Calculated properties

## low-cristobalite SiO2(101) (single-silanol coverage: 4.9 nm⁻²), band of the Si-O stretch of OH bonded to Hf and Si (one mode per cell) at the reacting site before the step Hf-O-H* + SiMe3(NMe2) → Hf-O-SiMe3* + HNMe2 (earlier: HfCl4 binds at O-H and loses Cl as HCl, then H2O replaces the grafted group's Cl with OH, releasing HCl (three times)), simulation cell of 1.6 nm²
rev-vdW-DF2 results
mean length of the stretching bonds: 1.682 Å